Computed values

formula & system & functional & remark & transition level above valence band of amorphous Si4O5N2 (0/-1) [eV] & transition level below conduction band of amorphous Si4O5N2 (0/-1) [eV] \\
\hline
interstitial Si near the interface of Si4O5N2 on Si(001) & 1.6 Å into the Si from interface 1, bonded to 1 N + 1 O + 1 Si at charge +2, bonded to 2 Si at charge -1 & HSE06 & one site in one model; one charge is only metastable; the defect moves or rebonds away from this site; its depth differs with its charge; this method missed its lab check & 4.57 & 1.43 \\